* AlCl3 adsorption on OH- and H-covered Si(100)-2×1, one OH and one H per dimer, all OH on the same side of the row, intact molecule, surface coverage 0.85 nm^-2: r²SCAN+rVV10 deformation energy of the surface 0.35 eV, adsorbate deformation energy 0.47 eV, interaction energy (E_int) of the distorted fragments, adsorbate and surface -2.82 eV, non-local dispersion part of the adsorption energy -0.32 eV, change in zero-point energy upon adsorption 0.03 eV, highest harmonic vibrational frequency of the adsorbate 571 1/cm